DFT results

With scalar-relativistic Hartree-Fock, we obtain for an isolated neutral Fe–In atom pair (lowest state found, referenced to the free atoms) (remark: not checked against measurements) an interaction energy (0.7 Å apart) of 607.6 eV, an interaction energy (0.8 Å apart) of 370.6 eV, an interaction energy (0.9 Å apart) of 238.7 eV, an interaction energy (1 Å apart) of 156.8 eV, an interaction energy (1.1 Å apart) of 104.9 eV and an interaction energy (1.2 Å apart) of 71.29 eV. With scalar-relativistic CCSD(T), we obtain for an isolated pair of neutral Sr and Sb atoms (lowest electronic state found, relative to the separate atoms) (remark: not checked against measurements) an interaction energy (0.9 Å apart) of 372.3 eV, an interaction energy (1 Å apart) of 243.1 eV, an interaction energy (1.1 Å apart) of 164.4 eV, an interaction energy (1.2 Å apart) of 113.6 eV, an interaction energy (1.3 Å apart) of 78.98 eV and an interaction energy (1.4 Å apart) of 54.94 eV. With scalar-relativistic MP2, we obtain for an isolated pair of neutral Mg and Ta atoms (lowest electronic state found, relative to the separate atoms) (remark: not checked against measurements; lacks spin-orbit coupling, which matters here; less sure, as one determinant describes the pair poorly) an interaction energy (2.2 Å apart) of 1.347 eV. With scalar-relativistic LDA, we obtain for an isolated pair of neutral Li and Pd atoms (lowest electronic state found, relative to the separate atoms) (remark: not checked against measurements) an interaction energy (1.4 Å apart) of 1.606 eV, an interaction energy (1.5 Å apart) of 0.260 eV, an interaction energy (1.6 Å apart) of -0.637 eV and an interaction energy (1.8 Å apart) of -1.649 eV. Calculations on an isolated neutral Au–Au atom pair (lowest state found, referenced to the free atoms) with scalar-relativistic r2SCAN (remark: not checked against measurements) yield an interaction energy (0.45 Å apart) of 8152.3 eV, an interaction energy (0.5 Å apart) of 5653.2 eV, an interaction energy (0.6 Å apart) of 2936.1 eV, an interaction energy (0.7 Å apart) of 1643.1 eV, an interaction energy (0.8 Å apart) of 959.1 eV and an interaction energy (0.9 Å apart) of 578.8 eV. With scalar-relativistic LDA, we obtain for an isolated pair of neutral Na and Au atoms (lowest electronic state found, relative to the separate atoms) (remark: not checked against measurements) an interaction energy (0.6 Å apart) of 718.4 eV, an interaction energy (0.7 Å apart) of 421.9 eV, an interaction energy (0.8 Å apart) of 257.9 eV, an interaction energy (0.9 Å apart) of 162.0 eV, an interaction energy (1 Å apart) of 103.6 eV and an interaction energy (1.1 Å apart) of 66.51 eV. Calculations on an isolated neutral S–Ru atom pair (lowest state found, referenced to the free atoms) with scalar-relativistic MP2 (remark: not checked against measurements) yield an interaction energy (0.7 Å apart) of 449.8 eV, an interaction energy (0.9 Å apart) of 168.3 eV, an interaction energy (1 Å apart) of 100.5 eV, an interaction energy (1.1 Å apart) of 60.43 eV, an interaction energy (1.2 Å apart) of 35.56 eV and an interaction energy (1.3 Å apart) of 19.72 eV. With scalar-relativistic CCSD(T), we obtain for an isolated neutral Li–Xe atom pair (lowest state found, referenced to the free atoms) (remark: not checked against measurements) an interaction energy (1.6 Å apart) of 6.477 eV, an interaction energy (1.8 Å apart) of 3.241 eV, an interaction energy (2 Å apart) of 1.621 eV, an interaction energy (2.2 Å apart) of 0.830 eV, an interaction energy (2.4 Å apart) of 0.450 eV and an interaction energy (2.6 Å apart) of 0.267 eV. Calculations on an isolated neutral V–Co atom pair (lowest state found, referenced to the free atoms) with scalar-relativistic PBE0 (remark: not checked against measurements) yield an interaction energy (1.8 Å apart) of -0.293 eV. Calculations on an isolated neutral In–La atom pair (lowest state found, referenced to the free atoms) with scalar-relativistic ωB97M-V (remark: not checked against measurements) yield an interaction energy (1.4 Å apart) of 61.59 eV, an interaction energy (1.5 Å apart) of 43.00 eV, an interaction energy (1.6 Å apart) of 29.84 eV, an interaction energy (1.8 Å apart) of 13.91 eV, an interaction energy (2 Å apart) of 5.985 eV and an interaction energy (2.2 Å apart) of 2.118 eV. With scalar-relativistic CCSD(T), we obtain for an isolated neutral N–As atom pair (lowest state found, referenced to the free atoms) (remark: not checked against measurements; less sure, as one determinant describes the pair poorly) an interaction energy (0.45 Å apart) of 655.3 eV. With scalar-relativistic LDA, we obtain for an isolated neutral Sc–Tc atom pair (lowest state found, referenced to the free atoms) (remark: not checked against measurements) an interaction energy (0.6 Å apart) of 881.3 eV, an interaction energy (0.7 Å apart) of 515.9 eV, an interaction energy (0.8 Å apart) of 294.7 eV, an interaction energy (0.9 Å apart) of 169.7 eV, an interaction energy (1 Å apart) of 99.06 eV and an interaction energy (1.1 Å apart) of 57.52 eV. Calculations on an isolated pair of neutral C and Fe atoms (lowest electronic state found, relative to the separate atoms) with scalar-relativistic Hartree-Fock (remark: not checked against measurements) yield an interaction energy (1.4 Å apart) of 2.832 eV. With scalar-relativistic LDA, we obtain for an isolated neutral Se–In atom pair (lowest state found, referenced to the free atoms) (remark: not checked against measurements; the basis may hold a barely bound electron too tightly) an interaction energy (0.4 Å apart) of 4783.0 eV. With scalar-relativistic r2SCAN, we obtain for an isolated pair of neutral Ti and Fe atoms (lowest electronic state found, relative to the separate atoms) (remark: not checked against measurements; r2SCAN's free Ti atom has a configuration that isn't the lowest in CCSD(T)) an interaction energy (1.4 Å apart) of -0.181 eV and an interaction energy (1.5 Å apart) of -2.014 eV. Calculations on an isolated neutral N–Ga atom pair (lowest state found, referenced to the free atoms) with scalar-relativistic ωB97M-V (remark: not checked against measurements) yield an interaction energy (1.5 Å apart) of -0.184 eV and an interaction energy (1.6 Å apart) of -1.290 eV.